Simulation summary

The band of the antisymmetric Sn-O stretch of O bonded to Mo and three Sn (the higher in wavenumber of 2 such; one mode per cell) at the reacting site after the step MoO2Cl2 → MoO2Cl* + Cl* on bare (110) surface of rutile SnO2 (computational cell 1.3 nm² in area) was studied in r2SCAN+rVV10 (remark: such values missed their lab check in r2SCAN+rVV10; the product may have lower forms; less sure, as it couples to atoms that were held), where its wave number (harmonic) equals 634 cm-1.